First-principles data

* Ru(0001), with a quarter layer of O in hcp hollows (2×2), F atom (bonded to S, and to Ru of the surface; one of 2 alike) of intact adsorbed SF4, coverage 0.99 per nm²: PBEsol ΔSCF on r2SCAN+rVV10 geometries (remark: not checked against measurements; at best metastable, as a reacted form is lower; a bond of the surface opens) ΔE$_{B}$(F 1s) + Φ(adsorbate-free surface), relative to gaseous SF$_{4}$ F bonded to S at 1.66 Å -3.58 eV
* 2H-WSe$_{2}$ (P63/mmc) substitutionally doped with vanadium to 6.7×10²⁰ cm⁻³ (4.17% of the tungsten sites), bulk layered structure, periodically repeated neutral impurities, r2SCAN+rVV10 lattice of the pure host, spin-orbit coupling not included: LAK on r2SCAN+rVV10 geometries (remark: not checked against measurements; the sampled k-points may miss some valleys) E$_{VBM}$ − E$_{F}$ 0.262 eV, height of the conduction-band minimum (CBM) above the Fermi energy 1.405 eV